Computed values

Compound & Symmetry & Functional & Electron effective mass [m0] \\
\hline
Li2TlAsS4 & I-42m & r²SCAN & 1.03 \\